DFT results

[r²SCAN] Zr5MnTl3 in P6_3/mcm, No. 193: volume = 22.1 Å³ per atom
[HSEsol] MgBe2P2 in P-3m1, No. 164: volume = 14.0 Å³ per atom
[r²SCAN] Gd6InSn in Fm-3m, No. 225: volume = 29.1 Å³ per atom
[r2SCAN+rVV10] CsGaB2O5 in Fdd2: volume = 15.9 Å³ per atom